First-principles data

1. tetragonal Ni$_2$V$_3$ [I4/mmm], +2% uniaxial strain along [001], other dimensions held: MEAM (force field) lowest optical phonon at the zone centre (negative if imaginary) 82.47 cm⁻¹
2. orthorhombic SnO [Pmn2$_1$], -2% biaxial strain in the (001) plane: r2SCAN+rVV10 lattice constant a 3.237 Å, lattice constant b 5.642 Å, density 5.919 g/cm³, mean distance to the nearest neighbour 2.115 Å, shortest distance from O to its first shell of neighbours 2.115 Å, longest distance from O to its first shell of neighbours 2.115 Å; vs measured: unstrained SnO (tetragonal, P4/nmm): density 6.45 g/cm³ (298 K)